Calculated properties

[r2SCAN+U] rhombohedral Sr5Cr5O14 (R-3m) (remark: has imaginary modes; may be too low, without LO-TO splitting): phonon cutoff frequency = 861 cm⁻¹
[r2SCAN+SOC] tetragonal BeZnSn2As4 (I-42m), holes (remark: The undoped crystal's own electrons and holes change the coefficient by 10 μV/K or more up to 10¹⁸ per cm³ at 600 K and up to 10¹⁹ at 900 K, and the second set's often at heavier doping and lower temperature too. Those values, of which some even have their sign reversed, hang on the gap, and on giving electrons and holes the same relaxation time. r2SCAN usually makes a gap too narrow. HSE06 gives these bands a gap of 0.73 eV): thermopower S with 1e+18 carriers/cm³ at 900 K = -94 uV/K, thermopower S with 1e+19 carriers/cm³ at 900 K = 284 uV/K, thermopower S with 1e+20 carriers/cm³ at 900 K = 234 uV/K, thermopower S with 1e+21 carriers/cm³ at 900 K = 106 uV/K